Simulation summary

| Compound | Space group | Case | Method | Remark | Result | measured |
|---|---|---|---|---|---|---|
| Ca4BiNTe | Cmcm | holes | HSE06 with spin–orbit coupling | - | thermopower at 900 K for a doping level of 1e+18 cm⁻³ 500 μV K⁻¹; thermopower at 900 K for a doping level of 1e+19 cm⁻³ 324 μV K⁻¹; thermopower at 900 K for a doping level of 1e+20 cm⁻³ 161 μV K⁻¹ | - |
| Li2CdSn intermetallic | F-43m | CB electrons | HSE06 with spin–orbit coupling | - | thermopower at 300 K for a doping level of 1e+18 cm⁻³ 18 μV K⁻¹; thermopower at 300 K for a doping level of 1e+19 cm⁻³ 16 μV K⁻¹; thermopower at 300 K for a doping level of 1e+20 cm⁻³ -6 μV K⁻¹; thermopower at 300 K for a doping level of 1e+21 cm⁻³ -48 μV K⁻¹ | - |
| CaFe4(PO4)4 | P1 | - | r2SCAN+U | without LO-TO splitting | highest-frequency Γ mode without LO–TO splitting 1162 cm^-1 | - |
| anhydrous lithium hydroxide | P4/nmm | - | r2SCAN+rVV10 | - | energy above the hull (EAH) 7 meV/atom; crystal binding energy relative to isolated atoms 3.93 eV per atom; ρ 1.56 g cm⁻³ | cohesive energy = 266.48 kcal/mol (single crystal, atomization enthalpy at 298.15 K), density = 1430 kg/m³ |
| SrSbF5 | Pbcm | CB electrons | r2SCAN with spin–orbit coupling | - | thermopower at 600 K for a doping level of 1e+18 cm⁻³ -612 μV K⁻¹; thermopower at 600 K for a doping level of 1e+19 cm⁻³ -416 μV K⁻¹; thermopower at 600 K for a doping level of 1e+20 cm⁻³ -235 μV K⁻¹; thermopower at 600 K for a doping level of 1e+21 cm⁻³ -89 μV K⁻¹ | - |
| ordered SiSe0.5S1.5 | Cm | - | r2SCAN+rVV10 | - | constant-volume specific heat (Cv, 298 K) 0.535 kJ/(kg K) | - |
| barium copper oxide BaCu3O4 | Cmmm | - | r2SCAN | - | net spin moment 0.00 μB/atom | - |
| strontium gallium aluminum selenide SrGaAlSe4 | P4/nbm | CB electrons | HSE06 with spin–orbit coupling | - | thermopower at 600 K for a doping level of 1e+18 cm⁻³ -449 μV K⁻¹; thermopower at 600 K for a doping level of 1e+19 cm⁻³ -256 μV K⁻¹; thermopower at 600 K for a doping level of 1e+20 cm⁻³ -105 μV K⁻¹ | - |